DFT results

Within MACE-MPA-0 (machine-learned potential), BaCaPd₄As₄ (I4/mmm) is found to have a polycrystalline shear modulus in the Voigt-Reuss-Hill approximation of 24.83 GPa, a Young's modulus (Voigt–Reuss–Hill average) of 63.67 GPa, a highest zone-center phonon frequency of the computed cell of 179.2 cm-1, an alloy formation enthalpy from the P4/mmm parent compounds BaPd₂As₂ and CaPd₂As₂ of 18.62 meV per atom, a Poisson's ratio νH in the Hill approximation of 0.282 and a vL (polycrystal) of 3.365 km s⁻¹.
InScGaN₃ (Cm) was studied in LDA, where its mh* (harmonic average over directions) equals 1.053 m₀.
The (11-20) surface of CdHg2SeTe2 (P3m1) (9.2 Å film) was studied in HSE06, where its E_vac − E_VBM equals 5.6 eV.
Within rSCAN, B₂AsSb(112̄0) (R3m) (3.5 Å film) is found to have a computed smallest direct gap of 1.662 eV.